4H-carborundum, Sc–Si defect pair (ScSi–SiC), 4H polytype, charge +4, Cs symmetry, atom: the defect's Si, with 4 C, 1 Sc and 3 Si as neighbours
functional: PBEsol at r2SCAN's lattice
remark: further local modes may be missing
Einstein frequency along the stiffest axis (all other atoms fixed): 566 cm⁻¹

antipolar orthorhombic (Pbca) ZrO2 with Sn on 6.25% of the cation sites, clamped to the polar phase's (001) plane at +2% biaxial strain, in its own lowest orientation, one quasi-random Zr30Sn2O64 cell
functional: r2SCAN meta-GGA
remark: not checked against measurements
smallest pseudocubic lattice constant: 4.957 Å
intermediate axis length of the pseudocubic unit cell: 5.169 Å
longest pseudocubic lattice parameter: 5.403 Å

the gas-phase ligand exchange MoH(O)2Br + BH3 → MoH2(O)2 + BH2Br
functional: r2SCAN-D4//ωB97X-D3(BJ)
remark: not checked against measurements
enthalpy of reaction at 298 K: 68.9 kJ/mol

ordered Hf0.5Zr0.5O2 in No. 7, F–F defect pair (FO–FO), polar orthorhombic phase, Hf and Zr in alternate (001) planes, charge -1, spin 1/2, on the O site with 1 Hf and 2 Zr at a mean 2.11 Å and the O site with 1 Hf and 2 Zr at a mean 2.11 Å, about C1 symmetry, nucleus: F with 1 Hf at 2.19 Å, 2 Zr at 2.20 to 2.34 Å and 1 O at 2.49 Å, part of the defect, 2.2 Å from the atom with the most spin
functional: PBEsol on HSE06 geometries
remark: this charge is never the stable one; in a test radical the isotropic part was over 25% off the all-electron value
Fermi contact hyperfine constant for ¹⁹F: 38.8 MHz
¹⁹F dipolar hyperfine coupling T (A∥ = A_iso + 2T): 29.7 MHz

zinc-blende gallium monophosphide, Si–vacancy defect pair (SiGa–VGa), charge +1, spin 3/2, about Cs symmetry, nucleus: P with 3 Ga at 2.34 to 2.37 Å, 3.92 Å from the atom with the most spin, mean of 2 alike
functional: HSE06 hybrid DFT
remark: the ground state is unsure; the isotropic part lacks core polarization
isotropic ³¹P hyperfine coupling constant: 134 MHz
dipolar ³¹P hyperfine coupling T (A∥ = A_iso + 2T): 68.1 MHz

aqueous-phase HF plus H3O⁺ step cleaving the Ge-Ge bond of GeH(GeH3)(OH)-GeH3 (cluster representation of germanium), 3 more waters included explicitly, 1 mol dm⁻³ etchant with its components already associated, proceeds associatively
functional: PBE0-D3(BJ)/SMD//B3LYP-D4
remark: this method missed its lab check; ωB97M-V's barriers for Ge and SiGe are far above those from measured etch rates
Gibbs free energy barrier at 25 °C (largest rise from the reactants or any preceding minimum): 144.3 kJ/mol
log10 of the Eyring rate constant per bond (s⁻¹) at 25 °C and 1 M preassociated etchant: -12.5

aqueous HF attack breaking the Si-O bond of Si(CH2NH2)(OH)2-OSiH3 (cluster model of a low-k dielectric film or a silane monolayer), explicit solvation by 3 further H2O, 1 mol dm⁻³ etchant, by an associative mechanism
functional: r2SCAN-D4/SMD//B3LYP-D4
remark: this method missed its lab check
free energy of the pre-reaction complex with respect to the isolated reactants at 25 °C: -43.8 kJ/mol
G(TS1) − G(separated reactants) for Si–F formation at 25 °C: -12.7 kJ/mol
Gibbs free energy of the intermediate (adduct) relative to the separated reactants at 25 °C: -28.3 kJ/mol
Gibbs energy at 25 °C of the second transition state, where the silicon–oxygen bond breaks, referenced to infinitely separated reactants: 4.4 kJ/mol
G_rel of the product complex (25 °C, reference: infinitely separated reactants): -27.5 kJ/mol

substrate-free Hf0.5Zr0.5O2 film with a thickness of 6 cation layers, cut parallel to the (001) plane of the polar Pca21 crystal, c-axis polar, Hf and Zr planes alternating, (1×2) cell, 2 OH⁻ adsorbed at the positive polar face and 2 H⁺ at the negative polar face, 2 Lu substituted for Hf and 1 O vacancy in each 53 Å² cell, dopants in the first cation layer of the positive polar face
functional: r2SCAN+rVV10
remark: not checked against measurements; includes a lasting rearrangement of the host; sensitive to the arrangement of H; the k-mesh can miss a band edge; 4f levels left out
IE (positive polar face): 6.94 eV
ionization energy (IE) at the face with negative polarization charge: 5.47 eV
χ (P⁺ surface): 3.14 eV
Eea (negatively polarised face): 1.68 eV
calculated band-gap energy (counting any surface states): 3.80 eV

bimolecular gas-phase exchange RhCl3 + Ga(CH3)3 → Rh(CH3)Cl2 + Ga(CH3)2Cl
functional: ωB97X-D3(BJ)
r(Rh–C) for the bond formed in the first product: 2.01 Å
Rh-C Mayer BO (bond formed, product 1): 1.04
Hirshfeld charge of Rh in the first product: 0.47 e
length of the new gallium–chlorine bond in the second reaction product: 2.17 Å
Mayer bond index for the Ga-Cl bond formed in the second product: 1.04
Hirshfeld charge at the Ga center of the second product: 0.53 e

amorphous In-Ga oxide (In:Ga = 2:1), In atom (bonded to 5 O; 3.20 Å from the defect) at an O vacancy holding one H (charge +1; as H on metal; the missing O was bonded to 1 In and 2 Ga; nearest metals In at 1.6 Å, Ga at 1.9 Å, Ga at 3.2 Å, In at 3.2 Å and Ga at 3.3 Å)
functional: r2SCAN meta-GGA
remark: such values missed their lab check, which had only other elements; a learned potential made the glass; includes a lasting rearrangement of the glass
C_Q(¹¹⁵In): -233 MHz
asymmetry parameter of the nuclear quadrupole interaction: 0.30

galena (lead monosulfide) in No. 225, B at the S position (BS)
functional: DD-RSH-CAM
remark: a charge may not be stable; a further charge may be stable; this method missed its lab check
q_max (stable charge states): 3 e
lowest stable charge state q: -3 e

gas-phase dissociative ionization e⁻ + Hf(NiPr2)(OMe)3 → Hf(NiPr2)(OMe)2⁺ (rearranged) + OCH3 + 2 e⁻
functional: ωB97M-V//ωB97X-D3(BJ)
remark: not checked against measurements
thermodynamic energy threshold E_thr at 0 K: 10.41 eV

the reaction Si2H6* → 2 SiH3* on Si-terminated IrSi(011) (axes b < a < c) precovered with 5.1 F per nm², 1.57 nm² cell
functional: r2SCAN+rVV10//rev-vdW-DF2
remark: not checked against measurements; an adsorbed state may be short-lived; it may split as it lands
ΔrE for separately adsorbed species: -2.94 eV

bixbyite diindium trioxide in No. 206, Mg–Sn defect pair (MgIn–SnIn), charge 0, on the In site with 6 O at 2.13 to 2.23 Å and the In site with 6 O at 2.18 Å, atom: O with 1 Sn at 2.07 Å, 2 In at 2.15 to 2.23 Å and 1 Mg at 2.30 Å, 2.1 Å from the defect
functional: r2SCAN meta-GGA
QTAIM atomic charge of O in the ground state: -1.33 e
defect-induced change in the Bader charge on oxygen: -0.04 e

gaseous YCp2(SH)⁻, doublet, anion of: bis(cyclopentadienyl)(sulfanyl)yttrium
functional: ωB97X-D3(BJ)
q_Hirshfeld(Y): 0.24 e
least positive Hirshfeld charge on one cyclopentadienyl ligand: -0.43 e
most positive Hirshfeld charge on one cyclopentadienyl ligand: -0.41 e
net charge on the sulfhydryl group from Hirshfeld population analysis: -0.40 e
Hirshfeld spin on Y: 0.69
lowest Hirshfeld spin population on one cyclopentadienyl ligand: 0.14

β-gallium sesquioxide, Be–F defect pair (BeGa–FO), charge +1, spin 1/2, on the Ga site with 4 O at a mean 1.84 Å and the O site with 3 Ga at a mean 1.91 Å, about C1 symmetry, nucleus: O with 3 Ga at 1.87 to 1.99 Å, 2.43 Å from the atom with the most spin
functional: r2SCAN on HSE06 geometries
remark: in a test radical the isotropic part was over 25% off the all-electron value
¹⁷O A_iso: -52.9 MHz
¹⁷O dipolar hyperfine coupling T (A∥ = a_iso + 2T): -39.5 MHz

the reaction Co(iPr-amd)2* → Co(iPr-amd)* + iPr-amd* on Si-terminated CoSi2(111) precovered with 4.0 CH3 per nm², 1.49 nm² cell, iPr-amd: N,N'-diisopropylacetamidinate
functional: harmonic transition-state theory on RPBE//rev-vdW-DF2
remark: the surface itself rearranges; the program warned about an electronic state; a lower path may have been missed; DFT didn't follow the whole path; may be too fast, as any rise to the separated fragments isn't counted; may be bound too weakly, as this method favours another spin; the reactant is unbound in this method, so this means little
log10 kf(200 °C) in s⁻¹: -37.1
log10 kf(300 °C) in s⁻¹: -29.1
log10 kf(400 °C) in s⁻¹: -23.6

dicobalt hexacarbonyl tert-butylacetylene adsorbed on Si0.5Ge0.5(100)-(2×1), with one Cl on each dimer atom, adsorbed as the whole molecule, 0.41 per square nanometre
functional: HSE06-D3//r2SCAN+rVV10
remark: not checked against measurements; one random arrangement of the alloy
adsorption energy E_ads (negative = exothermic): -0.67 eV

bixbyite yttrium sesquioxide, Ti at the Y position (TiY), charge-state-specific ground-state geometry
functional: r2SCAN meta-GGA
remark: the supercell may bias an open shell's anisotropy; not checked against measurements
algebraically smallest eigenvalue of Pij, the elastic dipole tensor, in the 0 charge state (positive if the crystal expands): -10.2 eV
intermediate eigenvalue of the elastic dipole tensor in charge state 0 (positive for lattice expansion): -10.2 eV
largest eigenvalue of the defect force-dipole tensor at charge 0 (positive when the defect expands the lattice): -9.6 eV

AlCl adsorbed on Al/Rh-terminated RhAl(110) precovered with 8.9 O per nm², 1.01 nm² cell
functional: rev-vdW-DF2
remark: the surface itself rearranges; the layer rearranges into a higher form than its reference, and a lower one may exist; may include a further rebuilding of the surface
nearest-neighbour distance from adsorbate Al to surface Al: 2.74 Å
d(Al–Cl) in the adsorbate: 2.09 Å

wurtzite aluminium nitride in No. 186, Mg–H defect pair (Mg_Al–H_i), total spin moment of 0 μB in the 0 charge state and 1 μB in the -1 charge state, with a metastable structure in the -1 charge state
functional: DD-r2SCAN
remark: one charge is never the lowest (negative U)
(0/-) thermodynamic transition level above the valence band edge: 5.63 eV
(0/-) thermodynamic transition level below the conduction band edge: 1.02 eV

hydroxylated wurtzite-structure ZnO(10-10) slab with 3.0 on-top OH, 3.0 bridging OH and 3.0 H2O per nm², reaction O-H* + SiCl4 → O-SiCl3* + HCl (first ligand exchange), 1.34 nm² simulation cell
functional: ωB97M-V//r2SCAN+rVV10
remark: not checked against measurements
binding energy before reaction (negative if bound): -0.78 eV
energy of reaction from isolated reactants to isolated products, at the best site identified: -0.85 eV
reaction energy ΔE, separated reactants → adsorbed products (before desorption): -0.09 eV

SiHCl3* → SiCl3* + H* elementary reaction on Si-terminated ZrSi2 ((021) facet, axes c < a < b)
functional: r2SCAN+rVV10//rev-vdW-DF2
remark: the same calculation in rev-vdW-DF2 missed its lab check
Ea from the adsorbed reactant: 0.20 eV
transition-state energy referenced to the vapour-phase reactant: -0.19 eV

amorphous 1:3:2 indium-gallium-zinc oxide, O atom (bonded to 1 In and 2 Ga; 3.03 Å from the defect) at an O vacancy with one H 2.5 Å away (charge -1; as H on metal; the missing O was bonded to 2 In, 1 Ga and 1 Zn; the metals nearest to the vacant site are In at 1.8 Å, In at 1.9 Å, Ga at 2.3 Å, Zn at 2.5 Å and Zn at 3.7 Å)
functional: LAK on r2SCAN geometries
remark: such values missed their lab check; a learned potential made the glass; metals trap two of the electrons, and in HSE06 such forms are almost never as stable as charge +1
C_Q (e²qQ/h) of ¹⁷O: 5.33 MHz

amorphous oxide of In and Ga in the atomic ratio 3:1, O atom (of those within 4 Å) whose 1s level changes most at an O vacancy holding one H (charge -1; with two electrons trapped on metals)
functional: HSE06 on r2SCAN geometries
remark: such values missed their lab check; a learned potential made the glass; most sites may ionize in a larger cell; some sites aren't minima in HSE06; some sites include a lasting rearrangement of the glass; most sites are probably less stable than at charge +1
absolute value of C_Q(¹⁷O), averaged over 18 sites: 3.94 MHz
minimum magnitude of the ¹⁷O quadrupolar coupling constant C_Q over 18 sites: 1.64 MHz
highest absolute value of C_Q(¹⁷O) across 18 sites: 6.35 MHz
¹⁷O NQCC (C_Q) magnitude scatter (1σ, N = 18 sites): 1.52 MHz
site-averaged magnitude of C_Q for ¹⁷O coordinated to 2 In and 1 Ga (5 sites): 4.98 MHz
¹⁷O NQCC magnitude abs(C_Q), averaged over the 7 sites where it is bonded to 3 In: 4.38 MHz

baddeleyite-type hafnium(IV) oxide, Al–Cu defect pair (Al_Hf–Cu_i), charge +3, spin 1/2, about C1 symmetry, nucleus: O with 3 Hf at 2.14 to 2.20 Å, with the most spin
functional: DD-PBE0 on HSE06 geometries
¹⁷O A_iso: -46.6 MHz
¹⁷O dipolar hyperfine coupling T (A∥ = a_iso + 2T): -115 MHz
eQV_zz/h at the ¹⁷O nucleus: -11.9 MHz
Voronoi atomic spin population ρ: 0.726 electrons

amorphous oxide of Ga and Zn in the atomic ratio 1:2, O atom (bonded to 4 Zn; 3.18 Å from the defect) at an O vacancy holding one H (charge +1; as H on metal; the missing O was bonded to 1 Ga and 2 Zn; nearest metals Ga at 1.8 Å, Zn at 1.9 Å, Zn at 2.6 Å, Zn at 3.4 Å and Ga at 3.4 Å)
functional: r2SCAN meta-GGA
remark: such values missed their lab check; a learned potential made the glass
C_Q (e²qQ/h) of ¹⁷O: 2.31 MHz
asymmetry parameter of the nuclear quadrupole interaction: 0.58

an In vacancy near the interface of Al2O3 on As-terminated In0.5Ga0.5As(001), 5.4 Å into the In0.5Ga0.5As from interface 2, the lower As-terminated (001) face of In0.5Ga0.5As against Al2O3, at a site bonded to 4 As
functional: r2SCAN meta-GGA
remark: one site in one model; shallow levels aren't counted; the defect moves or rebonds away from this site
most stable defect charge state with the Fermi energy at the valence-band maximum of In0.5Ga0.5As: 1 e
thermodynamically stable charge state at EF = E_CBM in In0.5Ga0.5As: -1 e

amorphous InGaZnO4 with 6.9 OH per nm², C atom (in C6H17HfN2O; bonded to 3 H and N; C-N 1.45 Å) of the adsorbed product of the step O-Hf(NEtMe)3* + H2O → O-Hf(NEtMe)2(OH)* + HNEtMe (earlier: Hf(NEtMe)4 binds at O-H and loses NEtMe as HNEtMe), coverage 0.86 per nm²
functional: PBEsol ΔSCF on r2SCAN+rVV10 geometries
remark: not checked against measurements; one small patch, and a learned potential made the glass; the surface is metastable, as it has a lower form; the product may have lower forms
C 1s CLS referenced to C bonded to 3 H and N in free Hf(NMeEt)4, average of 4 like atoms: -0.96 eV

amorphous SiO2 with 4.1 OH per nm², band of the antisymmetric Si-Cl stretch of Cl bonded to Si (one mode per cell) at the reacting site after the step O-H* + Si(nPr)Cl3 → O-Si(nPr)Cl2* + HCl, 1.5 nm² cell
functional: DFT (PBEsol)
remark: such values missed their lab check in r2SCAN+rVV10; one small patch, and a learned potential made the glass; the product may have lower forms
harmonic vibrational wavenumber ν̃: 554 cm⁻¹

the product complex of the gas-phase ligand exchange Rh(acac)(cod) + BCl3 → Rh(cod)Cl + BCl2OC(CH3)(CHC(CH3)(O)), singlet; acac: acetylacetonate, cod: 1,5-cyclooctadiene
functional: PW6B95-D3(BJ)//ωB97X-D3(BJ)
remark: not checked against measurements
H_rel (298 K, separated reactants as zero): -146.8 kJ/mol

transition state of the gas-phase protolysis Cu(hfac)(cod) + HI → Cu(cod)I + Hhfac, singlet path; Hhfac: hexafluoroacetylacetone (enol), cod: 1,5-cyclooctadiene, hfac: hexafluoroacetylacetonate
functional: ωB97X-D3(BJ)
Cu···O separation in the bond undergoing cleavage: 2.01 Å
Mayer bond order for the Cu-O bond being cleaved: 0.43
H···I separation in the bond undergoing cleavage: 1.65 Å
Mayer bond order for the H-I bond being cleaved: 0.85
bond-forming Cu···I distance: 2.66 Å
BO_Mayer(Cu–I) of the forming bond: 0.41